Mn3GeC (I4/mcm), (110) surface plane, Mn2Ge2 termination above Mn | DFT (r2SCAN) | workfunction 4.14 eV
VAg3Se2S2 (Cmm2), (201) surface plane, V termination above 2 S | r2SCAN+rVV10 | workfunction 4.91 eV
Al2V5C3 (R-3m), (10-11) surface plane, V termination above C, Al, V and V | DFT (r2SCAN) | workfunction 3.68 eV
Au4CaSr (P6/mmm), (0001) surface plane, half a layer of Sr termination above 2 Au | DFT (r2SCAN) | workfunction 2.22 eV
PtCr3N (P-4m2), (101) surface plane, half a layer of Cr termination above CrPtN | DFT (r2SCAN) | workfunction 3.64 eV
La6P2Te3S (C2/m), (001) surface plane, S termination above La | r2SCAN+rVV10 | workfunction 3.47 eV
Fe3V2Ge2 (R3m), (10-11) surface plane, half a layer of Ge termination above Fe, V, Fe, Ge and Fe | DFT (r2SCAN) | workfunction 4.32 eV
SnCdCu2Se3S (Cm), (110) surface plane, half a layer of Se termination above Cu | DFT (r2SCAN) | workfunction 5.49 eV
EuNiGe2 (Cmcm), (110) surface, ending in Eu over Ge | DFT (r2SCAN) | workfunction 2.99 eV
GaIrRuHf (F-43m), (100) surface plane, RuIr termination above HfGa | DFT (r2SCAN) | workfunction 4.24 eV
spinel Rh2MgO4, (111) surface plane, half a layer of Rh termination above Mg | DFT (r2SCAN) | workfunction 3.50 eV
NbTi2Si6 (C222), (110) surface plane, 2 Si termination above Si | DFT (r2SCAN) | workfunction 4.37 eV
LaRu2GeP (I4mm), (103) surface, ending in Ru over Ge | DFT (r2SCAN) | workfunction 3.77 eV
Al2Ni3Mn (P-3m1), (0001) surface plane, Al termination above Ni | DFT (r2SCAN) | workfunction 3.99 eV
Ni2SrAs2 (I4/mmm), (001) surface plane, half a layer of Sr termination above As | DFT (r2SCAN) | workfunction 1.94 eV
Sn8NiLa4 (Pmm2), (001) surface plane, Sn termination above La, 2 Sn, La, Sn, Sn, La and Ni | DFT (r2SCAN) | workfunction 3.17 eV